DFT results

Within PBEsol, Ga3Pt2 in P-3m1 is found to have a DOS within ~0.2 eV of EF of 0.230 states/eV per atom. PtSc2 (001) in Pnma (thickness t = 4.1 Å) was studied in PBEsol, where its calculated bandgap energy equals 0.00 eV. Within MACE-MPA-0+D3(BJ) (machine-learned potential), HfZrSiGeO8 in I-4m2 is found to have an isotropic shear modulus μ (Hill approximation) of 87.63 GPa, a Hill-averaged Young's modulus of 230.7 GPa, a stiffness matrix element C11 of 367.1 GPa, a stiffness matrix element C12 of 77.22 GPa, a stiffness matrix element C13 of 143.6 GPa and a stiffness matrix element C33 of 451.2 GPa. Within LDA, MoP2 in C2/m is found to have a DOS within ~0.2 eV of EF of 0.242 states/eV per atom. FeAs2 in Pnnm was studied in PBEsol, where its calculated max. energy gap near EF equals 0.244 eV and its calculated E_LUMO − E_HOMO equals 0.244 eV. Measurements on it find a band gap of 0.22 eV (298 K). Within rVV10, a nanosheet of Sn5CdO6 in Pmm2 (1 ML) is found to have a cleaving energy of 0.52 J/m². Within PBEsol, a Ge dopant on an Al site (GeAl) in Al4CuTi in I4/mmm (25% Ge doping) is found to have a unit-cell edge length a of 6.220 Å, a cell length c of 5.540 Å, a ⟨dNN⟩ (dopant site, 6-fold coordination) of 2.639 Å and a volumetric strain based on volume per atom of -2.517 %. A nanosheet of VYS6 in Pm (layer count 2) was studied in rVV10 (remark: doubtful), where its work function Φ equals 5.96 eV. Within PBEsol, ferroelectric NbLiO3 (11-20) (thickness t = 7.7 Å) is found to have an electron affinity χ of 4.32 eV. Measurements on NbLiO3 (R3c) find an electron affinity of 1.5 eV. Within PET-OMAD-S (machine-learned potential), a neutral Ti vacancy (VTi) in TiP in Fm-3m (32-site supercell, μ_P at the P-rich limit) is found to have a defect formation enthalpy ΔHf of 0.35 eV. hcp Pd (0001) (thickness t = 9.1 Å) was studied in r2SCAN, where its DOS within ~0.2 eV of EF equals 2.055 states/eV per atom. Within PBE, a thin (11-20)-oriented layer of CaSi2 (approx. thickness 8 Å, Y instead of the outermost Ca) is found to have a work function Φ of 4.31 eV.